Q: What does r2SCAN+D3(BJ) give for ZnInGaSe$_{2}$STe (P1, No. 1) (remark: doubtful: it includes the strain energy of another functional's geometry)?
A: The ZnInGaSe$_{3}$Te–ZnInGaS$_{3}$Te mixing energy (P1 endmembers as reference) is 1.781 meV/atom.